Computed values

[PBEsol on HSE06 geometries] tetragonal rutile tin dioxide, cobalt-for-tin substitution, charge 0, spin 1/2, about D2h symmetry, nucleus: O with 1 Co at 1.92 Å and 2 Sn at 2.11 Å, 1.92 Å from the atom with the most spin, mean of 2 alike: ¹⁷O isotropic hyperfine coupling constant = -3.36 MHz, anisotropic ¹⁷O hyperfine coupling constant b (A∥ = a + 2b) = -13.5 MHz, ¹⁷O NQCC = 6.61 MHz, net unpaired spin inside the atomic Voronoi polyhedron = 0.073 electrons
[hybrid DFT (HSE06)] vacant O site with 2 N occupying 2 adjacent O sites, near the amorphous SiO2/amorphous InGaZnO4 interface, depth in a-InGaZnO4 = 0.8 Å, relative to interface 1 (remark: one site in one model; involves a charge at which two N have bonded as N2 or its anion; includes a wider rearrangement of the stack; an unsure charge correction; its depth differs with its charge; this method missed its lab check): (+6/0) charge transition level above the a-InGaZnO4 VBM = 2.11 eV, (+5/0) charge transition level above the a-InGaZnO4 VBM = 2.08 eV
[r²SCAN ΔSCF on r²SCAN+rVV10 geometries] amorphous SiO2 with 4.1 F atoms/nm², O atom (bonded to O and Si of the surface) of adsorbed atomic O, adsorbed at a surface density of 0.69 × 10¹⁴ per cm² (remark: not checked against measurements; one small patch, and a learned potential made the glass; the surface is metastable, as it has a lower form; a bond of the surface opens; less sure, as electrons probably drifted into a level that the hole pulls down): XPS chemical shift of O 1s vs. O bonded to 2 H in H2O(g) = -0.18 eV, electronic relaxation part of the oxygen 1s XPS shift, referenced to O attached to 2 H in H2O vapour = -2.83 eV
[DFT (r2SCAN)] Ga2O3 with an amorphous structure, Ga atom (bonded to 5 O; 3.70 Å from the defect) at an O vacancy holding two H (charge +2; as one H on metal and a hydroxyl; the missing O was bonded to 3 Ga; nearest metals Ga at 1.8 Å, Ga at 1.9 Å, Ga at 2.3 Å, Ga at 3.0 Å and Ga at 3.7 Å) (remark: such values missed their lab check; a learned potential made the glass; the sign means little, as η is near 1): ⁷¹Ga quadrupolar coupling constant C_Q = 16.8 MHz, asymmetry ηQ of the quadrupole coupling tensor = 0.97